First-principles data

Ba$_{3}$HfZr$_{2}$O$_{9}$ [Cmmm, orthorhombic]
functional: DFT-PBE
calculated VBM–CBM gap: 3.16 eV

PbSi$_{3}$C [C2/m, monoclinic], at 4 GPa
functional: rev-vdW-DF2
density of states N(E) averaged over approximately E$_{F}$ ± 0.2 eV: 0.214 states/eV per atom

Sn2SiGeO8 [Pmmm], +1% biaxial strain in the (001) plane
functional: PET-OMat-S+D3(BJ) (machine-learned potential)
volume: 10.8 Å³ per atom

LiFeMn2O6 [R3]
functional: DFT-PBEsol
ΔH$_{f}$: -1.75 eV/atom